[r2SCAN+U] Li4CoPtO6 [C2]: electric field gradient V_zz at Co = 15.0 ×10²¹ V/m², electric field gradient asymmetry η at the cobalt nucleus = 0.03, size of the Co NMR quadrupolar coupling C_Q = 153 MHz, highest pure quadrupole resonance frequency of cobalt = 32.7 MHz
[r2SCAN+rVV10] orthorhombic Y4SnSe2S [Imma]: electric field gradient V_zz at Sn = -0.90 ×10²¹ V/m², electric field gradient asymmetry η at the tin nucleus = 0.84, electric field gradient V_zz at S = -1.40 ×10²¹ V/m², electric field gradient asymmetry η at the sulfur nucleus = 0.92, size of the S NMR quadrupolar coupling C_Q = 2.36 MHz, highest pure quadrupole resonance frequency of sulfur = 1.33 MHz